Calculated properties

VPtS2Se2, 2D form, at the lattice parameters of VSnS2Se2; PBE; work function: 5.65 eV
WZrS3Se, sheet; HSE06 (remark: doubtful: this k-mesh is coarse for a metal); work function: 6.14 eV